Computed values

Q: What does CCSD(T)//PBE0-D3(BJ) give for the gas-phase reaction AlMe2(OMe) → AlHMe2 + HCHO (remark: not checked against measurements)?
A: The heat of reaction at 298 K (ΔH, negative if exothermic) is 224.9 kJ mol⁻¹.

Q: What does r²SCAN+rVV10 give for tricarbonyl(trimethylenemethane)ruthenium adsorbed on a full inhibitor layer of diethyl sulfide (bound by Et2S → C4H9S* + ½ H2; 2.7 per nm²) on bare Cu(111) surface (1.48 nm² periodic slab model)?
A: The closest approach of the molecule's Ru to any inhibitor H atom is 3.31 Å, the precursor Ru height relative to the top of the undisturbed layer (highest heavy atom) is 3.4 Å and the adsorbate net charge from Bader analysis is -0.02 e.

Q: What does CCSD(T)//ωB97X-D3(BJ) give for the gas-phase ion-pair formation e⁻ + Ru(NH2) → Ru⁺ + NH2⁻ + e⁻ (remark: not checked against measurements; an atom's spin-orbit lowering may be too small)?
A: The thermodynamic threshold energy at 0 K is 9.14 eV.

Q: What does r²SCAN+rVV10 give for one H2O molecule in a-C:H with 36 at.% H (modeled as C96H54) (guest in the ring of 24 C forming one cell's bottleneck, centered 1.65 Å from the nearest atom of the guest-free glass, with a closest H–C contact of 1.77 Å) (remark: the glass is a bond-switching model; for the intact gas, which may also react with the glass)?
A: The length of the diffusive jump over the energy barrier is 4.6 Å, the max net atomic shift over the hop (glass atoms only) is 0.2 Å, the hopping barrier for that one jump from its shallower minimum, using coarser settings is 0.84 eV and the diffusion barrier of that individual hop from its more stable site, with coarser settings is 1.18 eV.